r²SCAN ΔSCF on r²SCAN+rVV10 geometries predicts that a C atom (bonded to 3 H and N) of intact adsorbed HNEtMe on O(2×2)/Ru(0001) surface with hcp-site O at 1/4 ML coverage (surface coverage 0.99 nm⁻²) (remark: not checked against measurements) has a core-level C 1s binding-energy shift (relative to C bonded to 3 H and N in gaseous HNEtMe, after adding the adsorbate-free surface's work function) of -0.68 eV, an initial-state part of the C 1s shift (relative to C bonded to 3 H and N in gaseous HNEtMe, after adding the adsorbate-free surface's work function) of 1.52 eV and a final-state (screening) part of the C 1s shift (relative to C bonded to 3 H and N in gaseous HNEtMe, after adding the adsorbate-free surface's work function) of -2.20 eV.